Simulation summary

formula; space group; theory; elastic constant C44 [GPa]; elastic constant C55 [GPa]; elastic constant C66 [GPa]
Mg2VN3; Cmc21; r²SCAN; 79.5; 79.5; 57.7